DFT results

When substitutional fluorine on the oxygen site neighboring a vacant gallium site in β-Ga2O3 (charge +1, spin 3/2, on the Ga site with 4 O at a mean 1.84 Å and the O site with 3 Ga at a mean 1.91 Å, about Cs symmetry, nucleus: Ga with 6 O at 1.93 to 2.07 Å, 1.99 Å from the atom with the most spin, mean of 2 alike) is calculated with HSE (remark: the ground state is unsure), the ⁶⁹Ga quadrupolar coupling constant CQ is 9.94 MHz, the asymmetry parameter η is 0.72, the site spin magnetisation (Voronoi-cell integration) is -0.006 electrons, the s contribution to the site's PAW-sphere spin magnetisation is -0.004 electrons, the atomic p spin population ρp (PAW sphere) is -0.007 electrons and the Nd↑ − Nd↓ in the atom's PAW sphere is 0.001 electrons.
When substitutional phosphorus on the nitrogen site in wurtzite GaN (charge +1, spin 1/2, about C1 symmetry, nucleus: Ga with 3 N at 1.91 to 1.93 Å and 1 P at 2.25 Å, 2.25 Å from the atom with the most spin) is calculated with HSE, the ⁶⁹Ga quadrupolar coupling constant CQ is 23.2 MHz, the asymmetry parameter η is 0.44, the site spin magnetisation (Voronoi-cell integration) is 0.022 electrons, the s contribution to the site's PAW-sphere spin magnetisation is -0.004 electrons, the atomic p spin population ρp (PAW sphere) is 0.012 electrons and the Nd↑ − Nd↓ in the atom's PAW sphere is 0.011 electrons.
When N on O's site next to N on O's site in InGaZnO4 (space group P2/m) (Ga and Zn ordered in rows, charge +3, spin 1/2, on the O site with 2 Ga and 2 Zn at a mean 1.99 Å and the O site with 1 Ga and 3 In at a mean 2.15 Å, about Cs symmetry, nucleus: Ga with 3 O at 1.80 to 1.83 Å and 1 N at 1.98 Å, 2.47 Å from the atom with the most spin) is calculated with HSE (remark: the sign means little, as η is near 1), the ⁶⁹Ga quadrupolar coupling constant CQ is 42.5 MHz and the asymmetry parameter η is 0.92.